Computed values

According to DFT (PBEsol), Mg7ZnO8 (R-3m) has a calculated bandgap energy of 3.49 eV. According to PET-OMAD-S (machine-learned potential), tetragonal As₂NbPb₂Ti (P4mm) has an average volume per atom of 20.9 Å³/atom. According to DFT (r2SCAN), tetragonal C₂Mg (P4₂/mnm) ((100) plane strained biaxially by +3%) has a calculated bandgap energy of 3.08 eV. According to SevenNet-l3i5 (machine-learned potential), Sr9Te2SeC9 (P-62m) has a C44 of 22.28 GPa, a Poisson's ratio ν_H in the Hill approximation of 0.317, a longitudinal acoustic velocity (polycrystalline average) of 4.261 km s⁻¹, a polycrystalline transverse sound velocity of 2.205 km s⁻¹ and a Θ_D (elastic) of 254.4 K. According to r2SCAN+SOC, tetragonal Pd₄RuSc₅ (P4/mmm) has a DOS within ~0.2 eV of E_F of 0.483 states/eV per atom. According to HSE06+D3(BJ), VMo3Se7Te (P3m1) (remark: doubtful: it includes the strain energy of another functional's geometry) has a formation enthalpy of -0.70 eV atom⁻¹. At the hybrid DFT (HSE06) level, monoclinic Nb₃O₈Pd (Cm) shows a DOS within ~0.4 eV of E_F of 0.204 states/eV per atom. According to hybrid DFT (HSE06), trigonal C₄CrSiTi₂ (P3m1) (lattice fixed to that of Ti₂SiMoC₄) has a largest local spin magnetic moment μ_spin of 2.498 μ_B.